monoclinic NbTe2 (C2/m) by r2SCAN+rVV10 → elastic constant C46 16.2 GPa